Simulation summary

tetragonal Zr2GeSiO8 in No. 115 | AM05 | calculated largest energy gap near the Fermi level: 4.908 eV | calculated energy of the lowest unoccupied state relative to the highest occupied state: 4.908 eV
Pb4SeTe3 in P4/mmm | optB88-vdW | calculated largest energy gap near the Fermi level: 0.424 eV | calculated energy of the lowest unoccupied state relative to the highest occupied state: 0.424 eV
Cs3ZnBr5 in I4/mcm | LDA | calculated largest energy gap near the Fermi level: 3.636 eV | calculated energy of the lowest unoccupied state relative to the highest occupied state: 3.636 eV
tetragonal zirconia in No. 137 | HSE06@PBE | calculated largest energy gap near the Fermi level: 6.085 eV | calculated energy of the lowest unoccupied state relative to the highest occupied state: 6.085 eV; vs experiment: band gap = 5.8 eV (tetragonal)